DFT results

orthorhombic CdAuAgMgCa (No. 20) | DFT (r2SCAN) | average DOS within approximately ±0.2 eV of the Fermi level: 0.466 states/eV per atom
rhombohedral SnInAu2 (No. 160) | DFT (r2SCAN) | formation enthalpy: -0.10 eV per atom
tetragonal Ru2YP2 (No. 139) | hybrid DFT (HSE06) (remark: doubtful: it includes the strain energy of another functional's geometry) | formation enthalpy: -1.26 eV per atom
orthorhombic CuPtPS2 (No. 36) | PET-OMAD-S (machine-learned potential) (remark: without LO-TO splitting) | ω_max(Γ): 469 cm-1